| Crystal | Space group | System | Theory | Result |
|---|---|---|---|---|
| lithium tantalum vanadium oxide (Li3Ta2VO6) | #63 | - | r2SCAN meta-GGA | computed lowest direct bandgap 1.53 eV |
| intermetallic PdPt2Ag12Au21 | #47 | - | r2SCAN meta-GGA | bulk modulus B0 142 GPa |
| nickel ruthenium zinc nitride (Ni14RuZn5N4) | #83 | - | r2SCAN meta-GGA | E_f -0.1 eV/atom |
| Ge2LiNa23O36Si9 | #1 | - | HSE06 hybrid DFT | computed Eg 5.1 eV |
| molybdenum rhenium silicide (Mo3ReSi8) | #6 | - | r2SCAN meta-GGA | mass per unit volume 6.92 g/cm3; decomposition energy (negative if stable) 27 meV/atom; cohesive energy (E_coh) 5.57 eV/atom; total DOS at the Fermi energy 0.15 per eV per atom |
| rubidium titanium nitride (RbTi6N8) | #11 | - | r2SCAN meta-GGA | volume per atom 12 A^3/atom |
| cesium indium oxide (Cs3InO3) | #14 | (100) face | r2SCAN meta-GGA | r2SCAN-calculated energy of nondissociative adsorption of H2 -0.16 eV |
| BrO7Ta3 (010) | #63 | - | r2SCAN meta-GGA | ionization energy 7.5 eV |
| palladium gold tantalum nitride (PdAu9Ta12N10) | #6 | - | r2SCAN meta-GGA | E_f -0.8 eV/atom |
| copper indium aluminum oxide (Cu7InAl6O14) | #176 | - | r2SCAN meta-GGA | E_f -2.1 eV/atom |
| GeLi2Se3 | #36 | - | HSE06 hybrid DFT | computed lowest direct bandgap 2.90 eV; computed E_gap with SO coupling 2.49 eV |
| CaHMnSi | #129 | - | r2SCAN meta-GGA | E_f -0.5 eV/atom |